Calculated properties

Formula & Space group & System & Theory & Remark & Result \\
\hline
PdSi & Pnma & stoichiometric crystal & PBEsol + transition-state theory with r²SCAN vibrations & the same calculation in r2SCAN missed its lab check on diffusion in compounds; a lower path may exist & diffusion activation energy Q of Pd along [100] for net transport, not tracer diffusion, at 300 °C 2.60 eV; log10 of the mass-transport (non-tracer) diffusion coefficient of Pd along the a axis in cm²/s at 100 °C -37.1; log10 of the mass-transport (non-tracer) diffusion coefficient of Pd along the a axis in cm²/s at 300 °C -24.8; log10 of the mass-transport (non-tracer) diffusion coefficient of Pd along the a axis in cm²/s at 400 °C -21.4 \\
trigonal intermetallic Pd₂Al₃ & P3̄m1, trigonal & Pd-rich by 0.2 at.% & RPBE + transition-state theory with r²SCAN vibrations & the same calculation in r2SCAN missed its lab check on diffusion in compounds; a lower path may exist & Ea of Pd net-transport diffusivity (not tracer) at 300 °C, ⊥ c 1.87 eV; log10 of the mass-transport (not tracer) diffusion coefficient of Pd in cm²/s at 100 °C in the basal plane -28.0; log10 of the mass-transport (not tracer) diffusion coefficient of Pd in cm²/s at 300 °C in the basal plane -19.2; log10 of the mass-transport (not tracer) diffusion coefficient of Pd in cm²/s at 400 °C in the basal plane -16.7 \\